First-principles data

trigonal Sc2GaN3 (P-3m1, No. 164), Zr_Sc center, 1 in 8 by rev-vdW-DF2 => substitution energy E_sub 0.52 eV
monoclinic Hg2Zn3S2Te3 (Cm, No. 8), Ga_Zn center (site 1 of 3), 1 in 9 by DFT (LDA) (remark: doubtful: it includes the strain energy of another functional's geometry) => substitution energy E_sub 0.84 eV
rhombohedral MgHgSeTe (R3m, No. 160), Sb_Te center (next to 3 Hg and 1 Mg), 1 in 8 by PET-OMat-S (machine-learned potential) => substitution energy E_sub 1.04 eV
hexagonal SiGe (P-6m2, No. 187), Sb_Ge center, under +0.8% of biaxial strain in the (0001) plane, 1 in 18 by DFT (PBE) (remark: doubtful: it includes the strain energy of another functional's geometry) => substitution energy E_sub 0.96 eV
trigonal AlBN2 (P3m1, No. 156), Fe_Al center, under -1.6% of biaxial strain in the (0001) plane, 1 in 9 by DFT (PBE) (remark: doubtful: it includes the strain energy of another functional's geometry) => substitution energy E_sub 3.77 eV
hexagonal cadmium(II) telluride, Br_Te center, 1 in 18 by revPBE+D3(BJ) (remark: doubtful: it includes the strain energy of another functional's geometry) => substitution energy E_sub 0.23 eV
trigonal In2Ga2SSe3 (P3m1, No. 156), Ge_Ga center (next to 1 In and 3 Se), under +1% of biaxial strain in the (0001) plane (on the ordered crystal's own axes), 1 in 8 by DFT (LDA) (remark: doubtful: it includes the strain energy of another functional's geometry) => substitution energy E_sub 1.33 eV
monoclinic Pt4GeSi (C2/m, No. 12), In_Si center, 1 in 4 by DFT (PBEsol) (remark: doubtful: it includes the strain energy of another functional's geometry) => substitution energy E_sub 1.86 eV
chalcopyrite zinc germanium diarsenide (I-42d, No. 122), Si_As center, under +3% of biaxial strain in the (001) plane, 1 in 16 by r2SCAN+rVV10 (remark: doubtful: it includes the strain energy of another functional's geometry) => substitution energy E_sub 1.39 eV
NbTe2, Ta substituting for Nb in a sheet, 1 in 12 by DFT (PBE) => substitution energy E_sub 0.32 eV
GeSi11 (P1), As substituting for Si (site 4 of 6), 1 in 33 by AM05 (remark: doubtful: it includes the strain energy of another functional's geometry) => substitution energy E_sub 0.44 eV
FeCu4Al5 (P4/mmm), Ni substituting for Fe, 1 in 4 by DFT (r2SCAN) => substitution energy E_sub -0.67 eV
monoclinic GeSi9C4 (Cm, No. 8), P_Si center (site 4 of 9), 1 in 18 by PET-OMat-S (machine-learned potential) => substitution energy E_sub -0.14 eV
LaSb2FeO6 (R3), Sn substituting for Sb (site 1 of 2), 1 in 6 by DFT (PBEsol) => substitution energy E_sub 0.32 eV
rhombohedral Cd2SSe (R3m, No. 160), F_S center, 1 in 7 by DFT (PBEsol) => substitution energy E_sub -0.54 eV
rhombohedral NiCoSi4 (R-3m, No. 166), Pt_Ni center, 1 in 4 by DFT (PBE) => substitution energy E_sub 0.08 eV
Hf2N2IBr, S_Br center in a sheet, 1 in 4 by MACE-MPA-0 (machine-learned potential) => substitution energy E_sub 0.83 eV
trigonal ZrSiC2 (P3m1, No. 156), N_C center (site 2 of 6), 1 in 24 by DFT (r2SCAN) => substitution energy E_sub -0.85 eV
monoclinic CuGaSiO4 (Cc, No. 9), Pb_Cu center, 1 in 6 by r2SCAN+rVV10 => substitution energy E_sub 0.39 eV
ε-gallium monotelluride (P-6m2, No. 187), P_Te center (site 1 of 2), 1 in 16 by DFT (LDA) (remark: doubtful: it includes the strain energy of another functional's geometry) => substitution energy E_sub 0.60 eV
WMoAl10 (P312), Ga substituting for Al (site 2 of 5), 1 in 30 by DFT (PBE) (remark: doubtful: it includes the strain energy of another functional's geometry) => substitution energy E_sub 0.45 eV
Nb3W (Fm-3m), Mo substituting for W, 1 in 8 by DFT (PBE) => substitution energy E_sub -0.11 eV
trigonal HfSnS4 (P-3m1, No. 164), Al_Hf center, 1 in 4 by rev-vdW-DF2 => substitution energy E_sub 3.15 eV
tetragonal BaCaNb2O6 (P4mm, No. 99), Na_Ca center, 1 in 4 by PET-MAD-S 1.6 (machine-learned potential) => substitution energy E_sub 0.95 eV
trigonal CdZn2S3 (P3m1, No. 156), Sb_Cd center, 1 in 4 by MACE-MPA-0 (machine-learned potential) => substitution energy E_sub 2.08 eV
cubic Si7C (P-43m, No. 215), N_Si center (next to 1 C), 1 in 28 by MACE-MPA-0 (machine-learned potential) => substitution energy E_sub -0.74 eV
NiAs-type manganese monoselenide, Ag_Mn center, 1 in 18 by DFT (PBE) => substitution energy E_sub 0.97 eV
orthorhombic PdNiGeSi (Pmn2_1, No. 31), Ga_Ge center, 1 in 8 by SevenNet-0 (machine-learned potential) (remark: doubtful: it relaxed to a cell whose proportions differ from the given one's by over 8%) => substitution energy E_sub -0.24 eV
orthorhombic BaLaGaO4 (P2_12_12_1, No. 19), Al_Ga center, 1 in 4 by MACE-MPA-0 (machine-learned potential) => substitution energy E_sub -2.79 eV
rhombohedral InAlS3 (R32, No. 155), Ge_Al center, 1 in 6 by RPBE => substitution energy E_sub 2.50 eV
monoclinic SnGe7Se8 (Cm, No. 8), Cl_Se center (site 6 of 6), 1 in 16 by PET-OMat-S (machine-learned potential) (remark: doubtful: it includes the strain energy of another functional's geometry) => substitution energy E_sub -0.30 eV
tetragonal Au3CuIn2 (P4mm, No. 99), Hg_Au center (next to 1 Au, 4 Cu and 5 In), 1 in 12 by PET-OMAD-S (machine-learned potential) => substitution energy E_sub 0.41 eV